DFT results

When rhombohedral H1 Li1 Mg1 Se1 (R-3m, #166) is calculated with DFT-PBEsol, the calculated bandgap is 2.5 eV.